Calculated properties

Crystal & Symmetry & Theory & Result \\
\hline
La4MgIr & F-43m & r2SCAN & DOS at E$_F$ with SOC 0.81 per eV per atom; cohesion energy calculated with SO coupling 4.34 eV/atom \\
Pt$_2$TiAl & I4/mmm & r2SCAN & DOS at E$_F$ with SOC 0.72 per eV per atom; cohesion energy calculated with SO coupling 5.64 eV/atom \\
RbAgVTe3 & P21/m & r²SCAN+rVV10 & DOS at E$_F$ with SOC 0.35 per eV per atom \\
Y6CoBi2 & Imm2 & r²SCAN+rVV10 & DOS at E$_F$ with SOC 0.46 per eV per atom \\
NiPt$_3$ & Pmmn & r2SCAN & DOS at E$_F$ with SOC 1.22 per eV per atom; cohesion energy calculated with SO coupling 5.01 eV/atom \\
BaPt$_4$Si$_{12}$ & Im$\bar{3}$ & r2SCAN & DOS at E$_F$ with SOC 0.48 per eV per atom \\
CaAu$_4$Cd$_2$ & I4/mmm & r2SCAN & DOS at E$_F$ with SOC 0.28 per eV per atom \\
Au$_4$In & Imma & r2SCAN & DOS at E$_F$ with SOC 0.27 per eV per atom \\